Calculated properties

| Compound | Symmetry | System | Method | Result |
|---|---|---|---|---|
| In5P2As3 | I-4m2 | ε_biax = +0.8% in the (110) plane | HSE06 | strain normal to the (110) plane -0.955 % |
| 1T-ZrTe2 | P-3m1 | +1% uniaxial strain along [11-20] | LDA | computed band gap 0.00 eV |
| MoRu5 | Cmmm | - | GGA-PBEsol | reflectance at 589 nm 71.26 %; refractive index at 589 nm 3.670; refractive index at 193 nm 0.749 |
| Nb3W2Mo3 | Immm | ε_biax = -1% in the (001) plane | HSE06 | density of states within about 0.2 eV of the Fermi level 0.389 states/eV per atom; energy relative to the unstrained cell 4.474 meV/atom; mean in-plane stress, positive in tension -4.563 GPa |